Compound & Space group & Theory & Remark & ΔH$_{f}$ [eV per atom] \\
\hline
Mn4FeNiB4 & C2/m & GGA-PBEsol & - & -0.4 \\
rhombohedral AgLi$_{7}$O$_{4}$ & #166 & MACE-MPA-0 (machine-learned potential) & - & -1.4 \\
hexagonal WMoTe$_{4}$ & #187 & DFT-LDA & doubtful: it includes the strain energy of another functional's geometry & -0.1 \\
cubic Co$_{7}$Ru & #229 & DFT-LDA & - & 0.3 \\
rhombohedral Li$_{4}$In$_{2}$GaSb & #166 & AM05 & - & -0.3 \\
monoclinic Ti$_{3}$Mn$_{12}$Sn & #8 & GGA-PBE & - & 0.0 \\
cubic Sr$_{2}$HfPbO$_{6}$ & #225 & GGA-PBE & - & -2.4 \\
CaCH2Se3Cl & C2/m & GGA-PBEsol & - & -0.5 \\
monoclinic In$_{4}$Al$_{2}$N$_{3}$As$_{3}$ & #8 & SevenNet-l3i5 (machine-learned potential) & - & -0.1 \\
monoclinic RuPt$_{2}$NiSi$_{4}$ & #6 & GGA-PBEsol & - & -0.7 \\
rhombohedral In$_{2}$NTe & #166 & GGA-PBE & - & 0.3 \\
trigonal PtSiCSn & #156 & SevenNet-l3i5 (machine-learned potential) & doubtful: it includes the strain energy of another functional's geometry & 0.1 \\